Simulation summary

GdCrO3 (Pnma) by r²SCAN (remark: not the ground state) → largest on-site spin moment 6.930 Bohr magnetons
Zr6C3O2 (C2/m), neutral vacancy on the carbon sublattice (site 1 of 2), 33-site supercell by GGA-PBEsol → DOS within ~0.4 eV of EF 0.369 states/eV per atom
Ag2SO3 (P21/c), (001)-oriented surface, slab thickness = 14.1 Å by r2SCAN+D4 → calculated band-gap energy 2.76 eV [measured: bulk Ag2SO3 (P21/c): optical gap 3.31 eV (powder, UV-vis diffuse reflectance)]
RaPo (Fm-3m), (110) surface, 12.9 Å film by HSE12 (remark: doubtful: it includes the strain energy of another functional's geometry) → specific surface energy 0.48 J/m^2